DFT results

| crystal | space group | method | result |
|---|---|---|---|
| NaLi2Bi | R3m | SG4 | lowest zone-center optical phonon frequency (negative if imaginary) 105.0 cm-1 |
| GaTa2 | P63/mmc, no. 194 | DFT-PBEsol | near-Fermi-level density of states (DOS, window half-width ≈ 0.2 eV) 0.723 states/eV per atom; arithmetic mean of the Voigt and Reuss shear moduli 53.67 GPa; aggregate Young's modulus Y (VRH) 147.4 GPa; elastic tensor component C11 274.3 GPa; elastic tensor component C12 203.4 GPa; elastic tensor component C13 98.11 GPa |